First-principles data

formula & system & functional & remark & result \\
\hline
fluorinated monoclinic HfO2(-111), with 18.3 F per nm² & reaction Hf* + F* + Hdmae(g) → Hf(dmae)* + HF(g) (dmae = 2-dimethylaminoethoxide) at a top Hf atom (originally bonded to 6 F; already out on the surface, 6.3 Å from its lattice site), in a rebuilt form of the surface, 1.31 nm² cell & HSE06-D3(BJ)//r2SCAN+rVV10 & not checked against measurements; the surface has many rebuilt forms, and lower ones may exist; the surface is metastable, as it has a lower form & reaction energy of the ligand uptake step -0.71 eV \\
bare non-crystalline HfO2 & surface O atom (bonded to H and 2 Hf; 0.5 Å below the adsorbate-free surface's top heavy atom) beside reacted EtSH (split into C2H5S (on Hf) and H (on O)), surface coverage 0.84 nm⁻² & PBEsol ΔSCF on r2SCAN+rVV10 geometries & its lab check passed, but had no case like this; one small patch, and a learned potential made the glass; other products may be lower & E_B(O 1s) (adsorbate-free surface E_vac = 0, calibrated to one experimental line) 536.99 eV; O 1s core-level shift with respect to the substrate line 1.21 eV \\
reaction Cu(hfac)(cod)* → Cu(cod)* + hfac* on Al-terminated θ-CuAl2(001) precovered with 3.8 C2H5 per nm² & 1.83 nm² cell, cod: 1,5-cyclooctadiene, hfac: hexafluoroacetylacetonate & RPBE//rev-vdW-DF2 & the layer rearranges into a higher form than its reference, and a lower one may exist; an adsorbed state may be short-lived; it may split as it lands; the reactant is unbound in this method, so this means little & E_a from the adsorbed reactant 0.01 eV \\
Si(111):Cl with a single Cl on every topmost Si atom & surface Si atom (bonded to 3 Si, and to Si of the adsorbate; 1.9 Å below the adsorbate-free surface's top heavy atom) beside reacted Si2H6 (split into SiH3 (on Si) and ClH3Si (with Cl from the slab, with no bond to the surface)), surface coverage 0.87 nm⁻² & HSE06 ΔSCF on r2SCAN+rVV10 geometries & its lab check passed, but had no case like this; other products may be lower & E_B(Si 2p3/2) (adsorbate-free surface E_vac = 0, calibrated to one experimental line) 105.13 eV; Si 2p3/2 core-level shift with respect to the substrate line -0.10 eV \\